First-principles data

| crystal | system | theory | remark | result |
|---|---|---|---|---|
| non-crystalline Hf–Al–Zr–O (16.3 at.% Hf, 12.4 at.% Al, 6.7 at.% Zr and 64.6 at.% O) | - | r²SCAN+rVV10 | a learned potential made the glass | dens. 6.916 g cm⁻³; tensile modulus 144.557 GPa; mean cation coordination number 5.822; average bond distance 2.031 Å; formation energy E_f -3.550 eV/atom |
| a-CuYTi (atomic ratio Cu:Y:Ti = 64:23:13) | - | r2SCAN | a learned potential made the glass; this method failed its lab check | thermal conductivity (electronic + lattice) at 300 K 5.15 W m⁻¹ K⁻¹; electronic thermal conductivity at 300 K 4.59 W m⁻¹ K⁻¹; lattice thermal conductivity at 300 K 0.56 W m⁻¹ K⁻¹ |
| non-crystalline InGeSeS (atomic ratio In:Ge:Se:S = 20:14:50:16) | - | r²SCAN+rVV10 | a learned potential made the glass; this method failed its lab check; its conductivities tend to be low | κAF(100 K) 0.149 W m⁻¹ K⁻¹; κAF(150 K) 0.160 W m⁻¹ K⁻¹; κAF(200 K) 0.164 W m⁻¹ K⁻¹; κAF(250 K) 0.167 W m⁻¹ K⁻¹; κAF(400 K) 0.170 W m⁻¹ K⁻¹; κAF(500 K) 0.170 W m⁻¹ K⁻¹ |
| non-crystalline SiC:H (18 at.% Si, 51 at.% C and 31 at.% H, 1.798 g/cm3) | - | r²SCAN+rVV10 | a learned potential made the glass; this method failed its lab check; its conductivities tend to be low | κAF(100 K) 0.305 W m⁻¹ K⁻¹; κAF(150 K) 0.442 W m⁻¹ K⁻¹; κAF(200 K) 0.541 W m⁻¹ K⁻¹; κAF(250 K) 0.613 W m⁻¹ K⁻¹; κAF(400 K) 0.737 W m⁻¹ K⁻¹; κAF(500 K) 0.779 W m⁻¹ K⁻¹ |
| non-crystalline Ta–La–O (21.1 at.% Ta, 10.4 at.% La and 68.5 at.% O) | - | r2SCAN | a learned potential made the glass | low-frequency dielectric constant 17.777 |
| non-crystalline Ga–Sn–O (28.1 at.% Ga, 9.9 at.% Sn and 62 at.% O) | - | r²SCAN+rVV10 | a learned potential made the glass; this method failed its lab check; its conductivities tend to be low | κAF(100 K) 0.472 W m⁻¹ K⁻¹; κAF(150 K) 0.639 W m⁻¹ K⁻¹; κAF(200 K) 0.753 W m⁻¹ K⁻¹; κAF(250 K) 0.833 W m⁻¹ K⁻¹; κAF(400 K) 0.959 W m⁻¹ K⁻¹; κAF(500 K) 0.997 W m⁻¹ K⁻¹ |
| non-crystalline Al2HfO5 | Si_{O}, average over sites | HSE06 | this method failed its lab check; a learned potential made the glass | (−/2−) level relative to the valence band maximum 4.36 eV; (−/2−) level's depth below the conduction band minimum 1.37 eV; (2+/0) level relative to the valence band maximum 3.96 eV; (2+/0) level's depth below the conduction band minimum 1.77 eV; (0/2−) level relative to the valence band maximum 4.47 eV; (0/2−) level's depth below the conduction band minimum 1.26 eV |
| non-crystalline B–P–Ca–O (23.1 at.% B, 8.3 at.% P, 6.5 at.% Ca and 62 at.% O) | - | r²SCAN+rVV10 | a learned potential made the glass | mean Born effective charge of boron 2.33 e; mean Born effective charge of calcium 2.45 e; mean Born effective charge of oxygen -1.58 e; mean Born effective charge of phosphorus 3.46 e |